Compound; Space group; Case; Method; ΔE_sub [eV]
NaBe4As3; No. 123; Li incorporated on the Na sublattice (Li_Na), substituted fraction x = 1/8; r2SCAN+D3(BJ)-ATM; 0.47
Ta6MoC7; No. 12; Hf incorporated on the Ta sublattice (Hf_Ta) (site 1 of 3), substituted fraction x = 1/18; GGA-PBEsol; -0.76